Simulation summary

We ran PBE0-D3(BJ)//ωB97X-D3(BJ) on the gas-phase reaction e + GeH<sub>3</sub>(NiPr<sub>2</sub>) → GeH<sub>2</sub>(NiPr<sub>2</sub>) + H⁺ + 2e (remark: not checked against measurements) and found that its thermochemical threshold energy at 0 K is 16.80 eV.
We ran PBE0-D3(BJ)//ωB97X-D3(BJ) on gaseous (SiCl3)2O (name: hexachlorodisiloxane) (remark: this method's mean absolute error is over its lab check's limit) and found that its adiabatic electron affinity is 0.85 eV.
We ran transition-state theory on CCSD(T)//PBE0-D3(BJ) on the gas-phase reaction In(nPr)3 → InH(nPr)2 + propene (remark: not checked against measurements) and found that its log10 of the high-pressure rate constant in s⁻¹ (200 °C) is -2.3, its log10 of the high-pressure rate constant in s⁻¹ (300 °C) is 0.5 and its log10 of the high-pressure rate constant in s⁻¹ (400 °C) is 2.6.
When single Pd atom on freestanding pristine monolayer HfS<sub>2</sub> in the 1T phase is calculated with RPBE on r2SCAN+rVV10 geometries (remark: not checked against measurements; may not be converged), the barrier to pass through the sheet from where it lands is 2.74 eV.
We ran r2SCAN+rVV10 on CF<sub>3</sub>/H(1 ML, fcc)/Ru(0001) (undissociated, 0.99 molecules/nm²) (remark: at best metastable, as a reacted form is lower in r2SCAN+rVV10) and found that its shortest bond from adsorbate C to surface Ru is 2.14 Å and its largest change in C-F bond length on adsorption is 0.034 Å.
When the etch step HCl(g) → Cl (on 2 Zr) + H (on 1 O) (HCl splitting its H-Cl bond, starting over Zr and O) on bare monoclinic ZrO2(001) (1.07 nm² cell) is calculated with HSE06-D3(BJ)//r2SCAN+rVV10 (remark: not checked against measurements; the surface is metastable, as it has a lower form), the reaction energy (from the separated reactants to the product) is -1.68 eV.
When Pd<sub>C</sub> in C (space group Fd-3m) (charge state -1, 3 unpaired electrons, free-carrier scattering neglected) is calculated with HSE06 (partly with r2SCAN force constants) + T-matrix and Boltzmann transport (remark: the same calculation in r2SCAN missed its lab check on dopants that give free carriers; leaves out scattering by the defect's spin or reorientation; rough, as it's largely extrapolated to long waves; from a small supercell, whose images affect the defect strongly), the lattice thermal conductivity at 300 K (1e21 defects/cm³) is 132 W/(m K).
When P migration by the interstitial mechanism in TiAl (space group P4/mmm) is calculated with RPBE on rescaled r2SCAN geometries (remark: not checked against measurements; run without spin, though r2SCAN would give the crystal moments), the migration barrier for diffusion in three dimensions (without zero-point energy) is 1.59 eV and the migration barrier for diffusion in three dimensions (with zero-point energy from r2SCAN) is 1.56 eV.
When the reaction Mg* + 2 HCl(g) + 2 CO(g) → Mg vacancy holding 2 H + MgCl2(CO)2(g) at a top Mg atom (originally bonded to 5 O) on (100)-oriented MgO with a clean surface (in-plane supercell area: 1.41 nm2) is calculated with r2SCAN+rVV10 (remark: not checked against measurements), the overall reaction energy per atom removed is 0.12 eV.
We ran RPBE + defect scattering theory on In<sub>Ir</sub> in Ir (space group Fm-3m) and found that its residual resistivity in the dilute limit is 4.08 μΩ cm per at.%.
When hydroxylated monoclinic HfO2(001), with 7.6 bridging OH per nm², after replacing 3.8 OH per nm² by Br (1.05 nm² cell) is calculated with r2SCAN+rVV10, the highest occupied level of the slab's upper half (relative to vacuum) is -7.39 eV and the lowest unoccupied level of the slab's upper half (relative to vacuum) is -3.37 eV.
When a Zn atom (bonded to 4 O and 1 H; to 5 O without the defect; 2.02 Å from the defect) at an O vacancy holding two H (charge +2; as one H on metal and a hydroxyl; the missing O was bonded to 2 In and 2 Zn; nearest metals Zn at 1.9 Å, Zn at 2.0 Å, In at 2.3 Å, In at 2.7 Å and Ga at 3.5 Å) in low-density amorphous structure of InGaZnO<sub>4</sub> at 5.24 grams per cubic centimetre is calculated with r2SCAN meta-GGA (remark: such values missed their lab check; a learned potential made the glass), the quadrupole coupling C_Q of ⁶⁷Zn is 39.8 MHz and the field-gradient asymmetry η is 0.41.
We ran ωB97M-V//ωB97X-D3(BJ) on gaseous Co(OH)2 (name: dihydroxocobalt) and found that its ground-state spin multiplicity is 4.
When interstitial C in CuAu-ordered GaAlAs2 (space group P-4m2) (an ordered alloy) is calculated with DD-RSH-CAM, the distance from the C atom to its nearest neighbour, As (charge +1) is 1.79 Å, the distance from the C atom to its nearest neighbour, As (charge 0) is 1.85 Å, the distance from the C atom to its nearest neighbour, As (charge -1) is 1.95 Å and the distance from the C atom to its nearest neighbour, Ga (charge -2) is 1.95 Å.
We ran r2SCAN meta-GGA on the coherent (111) twin boundary in CSi (space group F-43m) (rotation twin, +2% biaxial in-plane strain (tension positive), recurring with a period of 35 Å) (remark: not checked against measurements; a shift away from the gap comes only from the repetition; not converged with the faults' spacing) and found that its computed band gap narrowing is -0.060 eV, its valence band edge relative to the perfect crystal's is 0.002 eV and its conduction band edge relative to the perfect crystal's is 0.062 eV.
We ran r2SCAN meta-GGA on a free-standing (110) slab, 0.61 nm thick, of AlNi (space group Pm-3m) (slab of 3 atomic layers, ordered Cl adlayer (8.6 atoms/nm²) on the top surface, 300 K, transport along [1-10]) (remark: not checked against measurements; the adsorbed atoms are so close that they probably repel and overlap) and found that its ballistic conductance per width (Fermi level shifted by -0.2 eV) is 3.85 G₀/nm, its ballistic conductance per width (Fermi level shifted by -0.1 eV) is 3.92 G₀/nm, its ballistic conductance per width (Fermi level shifted by +0.1 eV) is 5.39 G₀/nm and its ballistic conductance per width (Fermi level shifted by +0.2 eV) is 5.87 G₀/nm.
We ran RPBE on rescaled r2SCAN geometries on a free-standing 4.98 nm thick (111) film of Ag (space group Fm-3m) (21 atomic layers, 300 K, current along [1-21]) (remark: not checked against measurements) and found that its ballistic conductance per width is 52.9 G₀/nm, its ballistic conductance per cross-sectional area is 0.804 ×10¹⁵ S/m², its ratio to the bulk's ballistic conductance per area is 0.969 and its ratio to the bulk's conductivity (at the same constant relaxation time) is 0.953.
We ran DD-r2SCAN on Ru<sub>i</sub> in α-Al<sub>2</sub>O<sub>3</sub> (lowest-energy configuration for each charge state) (remark: the supercell may bias an open shell's anisotropy; not checked against measurements) and found that its lowest principal value of the elastic dipole (positive if it expands the crystal) (charge +1, Fermi level at the valence band top) is 20.0 eV, its middle principal value of the elastic dipole (positive if it expands the crystal) (charge +1, Fermi level at the valence band top) is 22.7 eV and its highest principal value of the elastic dipole (positive if it expands the crystal) (charge +1, Fermi level at the valence band top) is 38.2 eV.
When a Si dangling bond (backed by two Si and one O) near the interface of HfO2/SiO2 on Si(001) (model 2) (0.5 Å into the Si from interface 4, the lower (001) face of Si against SiO2, total charge 0, reaction: Si• + H2 → Si-H + H) is calculated with HISS (remark: one path at one site in one model; the released atom ends up bonded, not free; the same calculation in HSE06 missed its lab check), the energy of the initial state relative to the neutral dangling bond alone and H2 in the gas is 0.00 eV, the energy of the transition state relative to the neutral dangling bond alone and H2 in the gas is 1.05 eV, the energy of the final state relative to the neutral dangling bond alone and H2 in the gas is -0.35 eV and the reaction energy from separated reactants to separated products is 0.82 eV.
When BF<sub>3</sub> on the bare (111) surface of bixbyite Y<sub>2</sub>O<sub>3</sub> (undissociated, 0.52 molecules/nm²) is calculated with r2SCAN+rVV10, the shortest bond from adsorbate F to surface Y is 2.36 Å, the shortest bond from adsorbate B to surface O is 1.43 Å and the largest change in B-F bond length on adsorption is 0.171 Å.
When the reaction Ti(N(CH3)2)(NH)* → Ti(HN(CH3)2)N* on N/Ti-terminated TiN(100) is calculated with r2SCAN+rVV10//rev-vdW-DF2 (remark: this method puts whole depositions too far uphill), the reaction energy (each species adsorbed separately) is 1.35 eV.
We ran scalar-relativistic r2SCAN on an isolated pair of neutral Al and Ca atoms (lowest electronic state found, spin-unrestricted) and found that its expectation value of S² (1.6 Å apart) is 0.78, its expectation value of S² (1.8 Å apart) is 3.76, its expectation value of S² (2 Å apart) is 3.76, its expectation value of S² (2.2 Å apart) is 3.75, its expectation value of S² (2.4 Å apart) is 3.76 and its expectation value of S² (2.6 Å apart) is 3.76.
When the gas-phase ion-pair formation e⁻ + MoH2F2 → MoH2F⁺ (rearranged) + F⁻ + e⁻ is calculated with ωB97M-V//ωB97X-D3(BJ) (remark: not checked against measurements; a ground state's spin is unsure), the thermochemical threshold energy at 0 K is 10.16 eV.
We ran transition-state theory on optB88-vdW//r2SCAN+rVV10 on H2 adsorbed on amorphous Ta2O5 with 4.7 OH per nm², carrying the product of MoCl5 → MoCl4* + Cl* (with one of the surface's O pulled off it and onto the Mo in the product's settled form) (1.27 nm² cell) (remark: not checked against measurements; one patch of a glass that a learned potential made; the precursor's own reaction is doubtful; the reference surface relaxed to a lower form; the slab has a lower form) and found that its Arrhenius activation energy of molecular desorption (250 °C) is 0.04 eV, its log10 of the rate constant of molecular desorption in s⁻¹ (150 °C) is 12.1, its log10 of the rate constant of molecular desorption in s⁻¹ (250 °C) is 12.2, its log10 of the rate constant of molecular desorption in s⁻¹ (350 °C) is 12.3 and its log10 of the rate constant of molecular desorption in s⁻¹ (450 °C) is 12.3.
When the gas-phase dissociative ionization e⁻ + SiCl(NHMe) → Si(NHMe)⁺ + Cl + 2 e⁻ is calculated with r2SCAN-D4//ωB97X-D3(BJ) (remark: not checked against measurements), the thermochemical threshold energy at 0 K is 11.29 eV.
When the etch step *NbCl3 + *Cl → NbCl4(g) (the Nb is an adatom, and takes Cl from the terrace) on Nb(110) + 0.8 Cl nm⁻² (terrace) (in-plane supercell area: 1.23 nm2) is calculated with r2SCAN+rVV10 (remark: not checked against measurements; a higher saddle may lie on the way; the open-shell product is less sure), the overall barrier (largest rise from any state to a later one, desorption included) is 6.36 eV.
When an N atom (in C10H24MoN3; bonded to C and Mo; one of 2 alike) of the adsorbed product of the step N-H* + Mo(NtBu)2(NMe2)2 → N-Mo(NtBu)2(NMe2)* + HNMe2 on NH<sub>2</sub>/NH-terminated β-Si<sub>3</sub>N<sub>4</sub>(0001) with 6.0 NH<sub>2</sub> nm⁻² and 6.0 NH nm⁻² (adsorbate coverage of 0.67 per nm²) is calculated with HSE06 ΔSCF on r2SCAN+rVV10 geometries (remark: not checked against measurements; the product may have lower forms), the core-level N 1s binding-energy shift (relative to N bonded to C and Mo in gaseous Mo(NtBu)2(NMe2)2) is -0.79 eV.
We ran PBEsol ΔSCF on r2SCAN+rVV10 geometries on a Cl atom (in ClMoO2; bonded to Mo) of the adsorbed product of the step Si-H* + MoO2Cl2 → Si-MoO2Cl* + HCl on H-terminated Si<sub>0.5</sub>Ge<sub>0.5</sub>(100)-(2×1) (one H per dimer atom) (adsorbate coverage of 0.82 per nm²) (remark: its lab check passed, but had no case like this; one random arrangement of the alloy; the product may have lower forms; less sure, as electrons probably drifted into a level that the hole pulls down) and found that its core-level Cl 2p3/2 binding energy (from the vacuum level of the adsorbate-free surface, calibrated to one measured line) is 203.75 eV.
We ran PBEsol ΔSCF on r2SCAN+rVV10 geometries on a Cl atom (bonded to Ti of the surface) of the adsorbed product of the step MoO2Cl2 → MoO2Cl* + Cl* on pristine rutile TiO<sub>2</sub>(110) (adsorbate coverage of 0.87 per nm²) (remark: its lab check passed, but had no case like this; the product may have lower forms) and found that its core-level Cl 2p3/2 binding energy (from the vacuum level of the adsorbate-free surface, calibrated to one measured line) is 203.93 eV.
We ran HSE06 ΔSCF on r2SCAN+rVV10 geometries on an N atom (bonded to H and 2 C) of gaseous diethylamine (HNEt2) (gas phase, single molecule) and found that its core-level N 1s binding energy (from the vacuum level, calibrated to one measured line) is 404.47 eV and its core-level N 1s binding-energy shift (relative to N bonded to 3 H in gaseous NH3) is -1.05 eV.
We ran DFT-LDA on rock salt-type GaN:Mg,Si (8.33% Mg, 8.33% Si, relative to all cations) (no applied stress, one SQS realization with cell contents Ga<sub>40</sub>Mg<sub>4</sub>Si<sub>4</sub>N<sub>48</sub>) (remark: the same calculation in r2SCAN+rVV10 missed its lab check) and found that its energy relative to the wurtzite phase is 730.0 meV per formula unit.
We ran transition-state theory on RPBE with r2SCAN+rVV10's prefactor on an Mg adatom on Mg(0001) (remark: the same calculation in r2SCAN+rVV10 missed its lab check on barriers; only a scale, as the barrier is under 3 kT) and found that its rate per path of hopping in the easiest direction (25 °C) is 1.2e+12 s⁻¹, its rate per path of hopping in the easiest direction (100 °C) is 1.4e+12 s⁻¹, its rate per path of hopping in the easiest direction (250 °C) is 1.6e+12 s⁻¹ and its rate per path of hopping in the easiest direction (400 °C) is 1.7e+12 s⁻¹.